Relaxed structures from a DFT study of the gas-phase ligand exchange Ir(Me-amd)(CO)2 + AlH3 → IrH(CO)2 + AlH2(Me-amd); Me-amd: N,N'-dimethylacetamidinate

They can include metastable forms and fragments. Learned potentials proposed many of the starting structures.

The products' complex (1 Al, 6 C, 12 H, 1 Ir, 2 N and 2 O atoms, singlet), relaxed in ωB97X-D3(BJ):
24
pbc="F F F"
Ir -0.933 0.148 -1.867
C 1.598 1.486 1.687
H 0.981 1.881 2.51
H 2.104 2.346 1.223
H 2.38 0.831 2.109
N 0.801 0.818 0.663
C 0.005 -0.2 0.957
C -0.046 -0.797 2.343
H 0.251 -1.856 2.304
H -1.072 -0.758 2.738
H 0.617 -0.282 3.044
N -0.765 -0.717 0.01
C -1.571 -1.899 0.285
H -0.961 -2.762 0.603
H -2.336 -1.713 1.057
H -2.103 -2.189 -0.632
C -0.113 -1.402 -2.737
O 0.471 -2.24 -3.238
C -1.153 1.154 -3.429
O -1.288 1.804 -4.36
Al 1.082 1.355 -1.157
H -1.392 1.496 -1.071
H 1.115 2.946 -1.271
H 2.326 0.549 -1.769

The reactants' complex (1 Al, 6 C, 12 H, 1 Ir, 2 N and 2 O atoms, singlet), relaxed in ωB97X-D3(BJ):
24
pbc="F F F"
Ir -0.34 -0.323 -1.689
C -1.849 -1.911 0.766
H -1.739 -2.044 1.852
H -1.747 -2.89 0.274
H -2.858 -1.524 0.557
N -0.873 -0.997 0.217
C 0.068 -0.377 0.844
C 0.493 -0.499 2.269
H 1.498 -0.947 2.317
H -0.195 -1.116 2.858
H 0.551 0.51 2.704
N 0.684 0.523 -0.036
C 2.137 0.7 0.076
H 2.455 1.391 -0.715
H 2.408 1.151 1.044
H 2.672 -0.255 -0.053
C -1.436 -1.289 -2.836
O -2.121 -1.913 -3.509
C 0.458 0.526 -3.143
O 0.971 1.054 -4.017
Al -0.219 2.345 0.029
H 0.446 3.034 -1.258
H 0.318 2.862 1.463
H -1.782 1.989 -0.014
